Computed values

Task: estimate the PBE result for CaPbZr2O6 (Pmm2, No. 25).
Answer: calculated energy gap 3.34 eV

Task: estimate the PBEsol result for B8N7P (Pm, No. 6) (ε_[010] = -0.8%, uniaxial) (remark: doubtful: the gap is so narrow that the bands may be crossed or inverted).
Answer: calculated energy gap 0.08 eV